DFT results

GaEt3 adsorbed on β-Si3N4(0001) with 6.0 OH and 6.0 NH per nm², coverage 0.67 × 10¹⁴ cm⁻², molecular state by r2SCAN+rVV10 (remark: the surface is metastable, as it has a lower form) -> E_def(surface) 0.11 eV, adsorbate distortion energy 0.11 eV, interaction energy of the deformed adsorbate and surface -1.16 eV, nonlocal dispersion contribution to the adsorption energy -0.53 eV
amorphous SiO₂ film surface with an areal OH density of 4.1/nm², reaction [CHO2]* + Ru(tmm)(CO)3 → [CHO2]Ru(tmm)(CO)2* + CO (Ru(tmm)(CO)3 = tricarbonyl(trimethylenemethane)ruthenium) at a full inhibitor layer of HCOOH (bound by HCOOH + OH* → CHO2* + H2O; 4.1 per nm²), less one molecule per cell,, 1.45 nm² supercell by optB88-vdW//r2SCAN+rVV10 (remark: not checked against measurements; one patch of a glass that a learned potential made; the slab has a lower form) -> ΔE_r for forming the adsorbed products from the non-interacting reactants 0.43 eV, reaction energy from the separated reactants to the separated products 0.62 eV